* Pt3PdGe2Si2 (space group Pm, No. 6): SCAN (remark: doubtful: it includes the strain energy of another functional's geometry) heat of formation -0.68 eV per atom
* CdHg2Zn5Te8 (space group Pm, No. 6): DFT (LDA) heat of formation -0.30 eV per atom
* HfZrVN3 (space group P3m1): DFT-PBE (remark: doubtful) heat of formation -1.45 eV per atom
* TaTi3Zn2Si2 (space group Cmme, No. 67): DFT-PBEsol heat of formation -0.39 eV per atom
* ScNbCo2Sb2 (space group R3m, No. 160): PET-OMat-S (machine-learned potential) heat of formation -0.59 eV per atom
* MoTaTe4 (space group P-3m1, No. 164): MACE-MPA-0 (machine-learned potential) (remark: doubtful: it includes the strain energy of another functional's geometry) heat of formation -0.33 eV per atom
* AlBNP (space group P3m1, No. 156): rev-vdW-DF2 heat of formation -0.12 eV per atom
* TiRuWN3 (space group Pm): DFT-PBEsol heat of formation -0.62 eV per atom
* Zn3Se2Te (space group P-3m1): MS2 (remark: doubtful: it includes the strain energy of another functional's geometry) heat of formation -0.28 eV per atom
* ScMn4O8 (space group P6_3mc, No. 186): PBE+U heat of formation -2.30 eV per atom
* MgInGe (space group F-43m, No. 216): DFT (LDA) heat of formation -0.01 eV per atom
* Nb4CP3 (space group Pmmm, No. 47): SevenNet-0 (machine-learned potential) heat of formation -0.77 eV per atom
* KBiHf2O6 (space group Pmm2, No. 25): MACE-MPA-0 (machine-learned potential) heat of formation -2.85 eV per atom
* Nb3Zn (space group Pmm2, No. 25): DFT-PBEsol heat of formation 0.13 eV per atom
* Y2Fe3Co4C3 (space group P6/mmm, No. 191): DFT-PBE heat of formation -0.09 eV per atom
* CoNiGe4 (space group P4/nmm, No. 129): MACE-MPA-0 (machine-learned potential) heat of formation -0.17 eV per atom